Simulation summary

When Pt₇AlGe₂ (platinum aluminum germanide) (I4/mmm, tetragonal) is calculated with MACE-MPA-0 (machine-learned potential) (remark: without LO-TO splitting), the highest Γ-point phonon frequency is 243 cm⁻¹.